DFT (r2SCAN) run on V_O–F complex near the a-Al2O3/a-In3GaZn2O8 interface, 0.4 Å into the amorphous Al2O3 from interface 1 (remark: one site in one model; shallow levels aren't counted) finished: stable charge across the gap of amorphous In3GaZn2O8 = 1 e